DFT results

Formula & Symmetry & System & Method & Remark & Quadrupole coupling eQVzz/h of ⁴⁷Ti [MHz] \\
\hline
anatase TiO2 & I4_1/amd, no. 141 & Fe(Ti) defect, charge +2, spin 2, about Cs symmetry, nucleus: Ti with 6 O at 1.89 to 2.03 Å, 3.02 Å from the atom with the most spin & r2SCAN on HSE06 geometries & not checked against measurements; a lower, rearranged state exists; the sign means little, as η is near 1 & -8.27 \\